Calculations on Sn<sub>2</sub>ZrHfAs<sub>2</sub> (I-4m2, no. 119) with OFR2 (remark: doubtful: it includes the strain energy of another functional's geometry) yield an energy relative to the P4mm order of -1.185 meV/atom.
With r2SCAN meta-GGA, we obtain for Ba<sub>2</sub>SiS<sub>4</sub> (Ama2, no. 40) (in the Sr<sub>2</sub>SiS<sub>4</sub> lattice) a mean electron mass of 0.87 m_e.
With WC, we obtain for GaInRb<sub>2</sub>As<sub>2</sub>O (Cm, no. 8) (P = 2 GPa) a mean electron mass of 0.15 m_e.
With PET-OMat-S (machine-learned potential), we obtain for Ta6VCrMn8 (I4/mmm) a shear modulus (Hill average) of 100.9 GPa, a Young's modulus (Hill average) of 260.0 GPa, an elastic constant C11 of 330.9 GPa, an elastic constant C12 of 169.2 GPa, an elastic constant C13 of 111.5 GPa and an elastic constant C33 of 393.9 GPa.